Computed values

Crystal & Case & Functional & Remark & Base-10 logarithm of the uptake rate on W(110) relative to InGaZnO4 at 150 °C & Base-10 logarithm of the uptake rate on W(110) relative to InGaZnO4 at 250 °C & Base-10 logarithm of the uptake rate on W(110) relative to InGaZnO4 at 350 °C \\
\hline
W(110) (clean) vs. a-InGaZnO4 (6.9 OH nm⁻²) & initial uptake of tetrakis(dimethylamido)hafnium after the inhibitor (dimethylamino)trimethylsilane (100 Pa; a full layer wherever it stays), precursor at 10 Pa & transition-state theory on r2SCAN+rVV10 (no better than guessing on published processes) & this method missed its lab check on sticking probabilities; first steps on ideal surfaces, not a film's selectivity; one patch of a glass that a learned potential made; the slab has a lower form; this approach missed its lab check on selectivity; uptake on InGaZnO4 is rough; uptake on W(110) may be too high & 20.4 & 16.3 & 13.5 \\